Compound, Case, Theory, Remark, Absolute difference in defect energy between the two domains [eV]
interstitial O defect at the 180° domain wall lying on (100) in the polar Pca21 phase of Hf0.5Zr0.5O2, "tetragonal order reversed, polar layers in registry, cation planes alternating along the c axis, q = -2 e, defect site (0, 0, 0.5) referred to the non-polar parent cell, 1 defect / 51 Å² of wall", PBEsol on r²SCAN+rVV10 geometries, "not checked against measurements; uncorrected for its images' field, which can attract the wall", 0.010